Calculated properties

- Se5 Ta2 in No. 15: r²SCAN+D3(BJ)-ATM volume 24.1 Å³/atom
- Ca3SeC3 in Cmmm, +1.5% uniaxial strain along [010], other dimensions held: PET-MAD-S 1.6+D3(BJ) (machine-learned potential) (remark: without LO-TO splitting) top optical phonon 1671 cm-1